DFT results

near-interface O vacancy in HfO2/GaN(0001), a-HfO2/GaN(0001) Ga-face, interface 1, 3.0 Å into the a-HfO2, site bonded to 3 Hf, EF = E_VBM(GaN), O2 molecule reference; HISS (remark: one site in one model; not checked against measurements); E^f (q = 0): 6.20 eV
C diffusion along the Σ13 (431)[-111] symmetric tilt grain boundary in bcc Mo; RPBE (remark: the same calculation in r2SCAN missed its lab check); energy change on segregation from the lowest-energy site in bulk Mo (negative if energetically favourable): -1.58 eV
parallel-stacked bilayer BN sliding from the Ab Bc to the Ab Ca configuration, under a normal load of 0.5 GPa, stacking sequence read from the bottom, uppercase = anion; rev-vdW-DF2 (remark: not checked against measurements; this method probably binds layers somewhat too strongly); potential energy barrier for sliding one layer over the other: 4.83 meV per unit cell; sliding energy barrier per unit area: 0.886 meV Å⁻²
amorphous In-Ga-Zn oxide (In:Ga:Zn = 2:3:1), O atom (bonded to 1 In and 2 Ga; 2.86 Å from the defect) at an O vacancy with one H 3.4 Å away (charge -1; as H on metal; the missing O was bonded to 2 In, 1 Ga and 1 Zn; the metals nearest to the vacant site are In at 1.5 Å, In at 1.8 Å, In at 2.6 Å, In at 2.8 Å and Ga at 3.4 Å); r2SCAN (remark: not checked against measurements; a learned potential made the glass; metals trap two of the electrons, and in HSE06 such forms are almost never as stable as charge +1; without the cell's charged background, about 0.2 eV higher per unit of positive charge; with the core hole its sign may differ); ΔEB(O 1s, initial state) with respect to the pristine-film O average: 0.01 eV; defect-induced initial-state shift in the O 1s binding energy of the same atom: -0.53 eV
W(110)-(2×1)-O surface (0.5 ML, threefold hollow sites), reaction Ti(NMe2)4 → Ti(NMe2)3* + NMe2* (dissociative adsorption), cell cross-section 1.13 nm² parallel to the surface; RPBE//r2SCAN+rVV10 (remark: not checked against measurements); adsorption energy before reaction (negative if bound): 1.82 eV; energy change on going from the separated reactants to the product: 0.85 eV; reaction energy for the lowest-energy site found, from separated reactants to product: 0.57 eV
CHF3 adsorbed on bare GaN(10-10), coverage 1.01 per nm², intact; ωB97M-V//r2SCAN+rVV10 (remark: not checked against measurements); adsorption energy E_ads (negative = exothermic): -0.62 eV
pristine (0001) facet of β-phase Si3N4, O atom (in C5HF6O2; bonded to C, and to Si of the surface; one of 2 alike) of reacted hexafluoroacetylacetone (enol) (split into C5HF6O2 (on N and Si) and H (on N)), coverage 0.67 × 10¹⁴ cm⁻²; PBEsol ΔSCF on r2SCAN+rVV10 geometries (remark: its lab check passed, but had no case like this; the surface is metastable, as it has a lower form; other products may be lower); O 1s core ionization energy (relative to the vacuum level of the surface with no adsorbate, calibrated using one experimental peak): 537.73 eV
Ru (ruthenium) in P6_3/mmc, Al-P complex formed by replacing two Ru atoms with one Al and one P, supercell of 96 sites, pair distance 2.95 Å, ideal sites 2.71 Å apart, 3 shared host neighbours; RPBE on rescaled r2SCAN geometries (remark: the same calculation in r2SCAN missed its lab check on indium's pairs in Cu and Ag; the interaction reaches far, so further shells and periodic images may matter; may not be converged with the k-mesh); pair binding energy (positive when binding is favorable): 0.005 eV
quartz-type germanium dioxide, B_{Ge} defect, μ_tot(q = +1) = 2 μB, μ_tot(q = 0) = 1 μB, q = +1 in a metastable atomic configuration; DD-r2SCAN (remark: the same atoms are lower as another defect; the carrier changes its orbital on the way; from an extrapolated curve; such barriers missed their lab check, and real ones can be far lower); classical barrier for hole capture at charge state 0 (configuration-coordinate diagram): 0.00 eV
2H-MoSe2 (space group P63/mmc) with P replacing 1.56% of the Se atoms (5.0×10²⁰ cm⁻³), neutral dopants periodically arranged in the layered bulk, cell fixed to the undoped r2SCAN+rVV10 one, spin-orbit interaction omitted; r2SCAN on r2SCAN+rVV10 geometries (remark: not checked against measurements); change on doping in the energy of the conduction valley at 0.25 of the way from K to H relative to the band edge: -0.015 eV
amorphous In-Ga-Zn oxide (In:Ga:Zn = 2:1:3), random O atom, defect-free; LAK with a full core hole on r2SCAN geometries (remark: such values missed their lab check; a learned potential made the glass); onset energy E_onset of the O K absorption edge at 0.25 Mb (average of 56 site values, 1 eV broadening, calibrated against the measured ZnO peak): 531.97 eV; lowest site-resolved O K-edge NEXAFS onset (56 sites, threshold of 0.25 Mb, spectra broadened by 1 eV and calibrated to the experimental peak of ZnO): 531.04 eV; highest site-resolved O K-edge NEXAFS onset (56 sites, threshold of 0.25 Mb, spectra broadened by 1 eV and calibrated to the experimental peak of ZnO): 532.74 eV; variability (1 SD) of the O K-edge absorption threshold across 56 sites: 0.44 eV; mean O K-edge leading-edge position at 0.25 Mb for the 3 sites with 1 Ga and 2 Zn in the first coordination shell (1 eV broadening, calibrated to the experimental ZnO peak position): 532.06 eV; mean O K-edge leading-edge position at 0.25 Mb for the 3 sites with 1 Ga and 3 Zn in the first coordination shell (1 eV broadening, calibrated to the experimental ZnO peak position): 532.40 eV
Al(CH3)3F(a) → Al(CH3)2F(a) + CH3(a) on the platinum (111) surface; RPBE//rev-vdW-DF2 (remark: this method puts whole depositions too far uphill; a bond is so stretched that an adsorbate may be little more than its pieces); ΔE of reaction with adsorbates at infinite separation: -0.76 eV
C (carbon) in Fd-3m, Re_{C} defect, net magnetization 1 μB (q = 0), 0 μB (q = -1); DD-r2SCAN (remark: such values missed their lab check); photoluminescence linewidth at 0 K for recombination of a conduction-band electron with the defect in charge state 0: 0.13 eV; emission FWHM at 0 K for hole capture in charge state -1: 0.12 eV
uncovered (0001) face of cobalt, surface Co atom (bonded to 9 Co, and to C of the adsorbate; 0.4 Å above the adsorbate-free surface's top heavy atom) beside intact adsorbed 1,3-dimethylimidazol-2-ylidene, coverage 1.19 × 10¹⁴ cm⁻²; PBEsol ΔSCF on r2SCAN+rVV10 geometries (remark: its lab check passed, but had no case like this; its calibration, in a metal, may not carry over; about the mean of a spin-split line); binding energy of the Co 2p3/2 photoemission line (zero at the Fermi level, calibrated using one measured line): 778.31 eV
amorphous Si2N2O with 1.7 NH2, 3.4 OH and 3.4 NH per nm², etch step (*NH)(*O)Si(OH)2 + H2O(g) → (*O)Si(OH)3 + *NH2 (H2O breaking the Si-N back bond, with a neighbouring group of the surface as the proton's relay; once the site has reacted with 1 H2O), at the Si that starts bonded to O at 1.62, O at 1.63, O at 1.66 and N at 1.71 Å, whose 1.71 Å bond breaks, 1.18 nm² cell; transition-state theory on RPBE//r2SCAN+rVV10 (remark: r2SCAN+rVV10 missed its lab check on barriers; its edge-sharing tetrahedra may be unusually reactive; one patch of a glass that a learned potential made; one site of one small amorphous model; the surface is metastable, as it has a lower form); log10 reaction rate (s⁻¹ per free site, from gas, 1 Torr, 250 °C): -18.2; log10 reaction rate (s⁻¹ per free site, from gas, 1 Torr, 600 °C): -10.1; log10 k (k in s⁻¹, reaction from the adsorbed state, 25 °C): -29.1; log10 k (k in s⁻¹, reaction from the adsorbed state, 250 °C): -11.4; log10 k (k in s⁻¹, reaction from the adsorbed state, 600 °C): -2.0
gallium on the aluminum site near the Al2O3/Al0.25Ga0.75N(0001) interface, interface 1 between Al0.25Ga0.75N (Ga face, (0001)) and amorphous Al2O3, 1.7 Å into the Al2O3, 5 O nearest neighbours; TASK (remark: one site in one model; shallow levels aren't counted); thermodynamically stable charge state for all Fermi levels in the Al0.25Ga0.75N gap: 0.00 e